Compound	Space group	Functional	Result	measured
K3S3Sb	P2_13	r2SCAN+rVV10	density 2.69 g/cm³; energy above competing phases -107 meV/atom; cohesive energy 3.29 eV/atom	-
chalcopyrite CdSnP2	I-42d	r2SCAN+rVV10	density 4.82 g/cm³; energy above competing phases -31 meV/atom; cohesive energy 3.14 eV/atom	density 4.86 g/cm³ (chalcopyrite, from lattice constants)
S4Zr3	Cmmm	DFT-r2SCAN	density 4.84 g/cm³; energy above competing phases 54 meV/atom; cohesive energy 5.94 eV/atom; states at Fermi level 0.48 per eV per atom	-
Ca2ZnN	Cmcm	DFT-r2SCAN	density 3.25 g/cm³; energy above competing phases 62 meV/atom; cohesive energy 3.27 eV/atom; states at Fermi level 0.35 per eV per atom	-